double perovskite strontium aluminum niobate by HSEsol => calculated energy band gap 4.5 eV